Formula	Symmetry	Functional	Formation enthalpy [eV per atom]	lab value
BaLa3MgAlO8	Amm2	HSE06 hybrid DFT	-3.23	-
La3N2Cl3	Cmmm	r2SCAN+rVV10	-2.34	-
uraninite (uranium dioxide)	-	r2SCAN meta-GGA	-3.67	formation enthalpy -1085 kJ/mol (uraninite, 298.15 K, combustion calorimetry)
TiV7	R-3m	GGA-PBEsol	0.04	-
YMn2GeSi	I4mm	r2SCAN meta-GGA	-0.60	-
Hf6RuSb2	P-62m	r2SCAN meta-GGA	-0.55	-
La11Mg9Ag4	Cmmm	r2SCAN meta-GGA	-0.18	-
Cr4SiSe8	F-43m	r2SCAN meta-GGA	-0.72	-
Ca2IrN2	I4/mmm	r2SCAN meta-GGA	-0.81	-
Fe7Co2	P-3m1	r2SCAN meta-GGA	-0.11	-
Ag2TeS3	Cc	r2SCAN+rVV10	-0.09	-
ScSbTe	Pnma	r2SCAN+rVV10	-0.99	-
HgZnS2	R3m	HSE06 hybrid DFT	-0.58	-
Na3(BH4)2	R-3m	r2SCAN meta-GGA	-0.32	-
Ti2Be17	R-3m	r2SCAN meta-GGA	-0.21	-
Fe13Rh3	P4/mmm	r2SCAN meta-GGA	-0.12	-
Na4CrO5	P1	r2SCAN+U	-1.81	-
A15 Mo3Pt	Pm-3n	revTPSS	-0.11	-
zinc iodate	P2_1	r2SCAN+U+rVV10	-0.72	-
ZnAl2Se2S2	C2	r2SCAN+rVV10	-1.08	-
Lu2HgTe4	Fd-3m	r2SCAN0	-1.30	-
CrMoO4	Cmmm	r2SCAN meta-GGA	-2.25	-
ZrFe3Co3Ga6	P-1	r2SCAN meta-GGA	-0.28	-
Ba2NpMoO6	C2/m	r2SCAN+U	-3.08	-